Calculated properties

## trirutile ZnTa$_{2}$O$_{6}$, C dopant on an O site (C$_\text{O}$) (site 1 of 2), 1 out of 24
r²SCAN+D3(BJ) results
net spin magnetic moment per cell: 2 Bohr magnetons
maximum local spin moment: 1.016 Bohr magnetons

## KNiRhCl6 [P312], neutral Ni-on-Cl antisite, 27-atom cell
PBEsol results
remark: doubtful
net spin magnetic moment per cell: 6.999 Bohr magnetons